{"compound": "tetragonal BeZnSi2P4", "space_group": "I-4, No. 82", "method": "HSE06", "calculated least direct gap [eV]": 1.97, "calculated band gap with spin-orbit coupling [eV]": 1.95}
{"compound": "monoclinic Hg2AsCl2", "space_group": "C2/m, No. 12", "method": "r²SCAN+rVV10", "calculated least direct gap [eV]": 2.10, "calculated band gap with spin-orbit coupling [eV]": 1.56}
{"compound": "RbTlCaCl4", "space_group": "I4mm", "method": "r²SCAN+rVV10", "calculated least direct gap [eV]": 4.80, "calculated band gap with spin-orbit coupling [eV]": 4.37}
{"compound": "monoclinic SnNSe", "space_group": "P2_1/c, No. 14", "method": "HSE06", "calculated least direct gap [eV]": 1.49, "calculated band gap with spin-orbit coupling [eV]": 1.40, "calculated least direct gap with spin-orbit coupling [eV]": 1.43}
{"compound": "SnClF3", "space_group": "R-3", "method": "r²SCAN+rVV10", "calculated least direct gap [eV]": 2.95, "calculated band gap with spin-orbit coupling [eV]": 2.80}
{"compound": "triclinic Na4ZnP6O18·6H2O", "space_group": "P-1, No. 2", "method": "HSE06", "calculated least direct gap [eV]": 7.15, "calculated band gap with spin-orbit coupling [eV]": 7.15}
{"compound": "cubic Ba2NdSbO6", "space_group": "Fm-3m, No. 225", "method": "r²SCAN", "remark": "4f levels left out", "calculated least direct gap [eV]": 4.81, "calculated band gap with spin-orbit coupling [eV]": 4.80, "calculated least direct gap with spin-orbit coupling [eV]": 4.80}
{"compound": "rhombohedral RbBiSeS", "space_group": "R3m, No. 160", "method": "HSE06", "calculated least direct gap [eV]": 2.31, "calculated band gap with spin-orbit coupling [eV]": 1.30, "calculated least direct gap with spin-orbit coupling [eV]": 1.70}